Calculated properties

| formula | space group | case | functional | result |
|---|---|---|---|---|
| AcHO | Pnma | - | the Bethe-Salpeter equation (on r2SCAN's bands) | binding energy of the lowest singlet exciton by the Bethe-Salpeter equation 0.518 eV; height of the lowest singlet exciton above the lowest triplet 192.7 meV |
| Lu2ZrO4I2 | I4/mmm | - | rev-vdW-DF2 | formation energy -3.0 eV per atom |
| Ga4GeS4 | I-4 | wavelength: 1550 | at 1550 nm, r2SCAN carried to HSE06's gap by Miller's rule | largest phase-matched effective d at 1550 nm 0.00 pm/V; phase-matched d²/n³ at 1550 nm 0.00 pm²/V²; powder's d at 1550 nm 23.68 pm/V; largest d for like polarisations at 1550 nm 32.35 pm/V |
| YAc2ScO6 | R3 | - | r2SCAN meta-GGA | volume 15 Å³ per atom |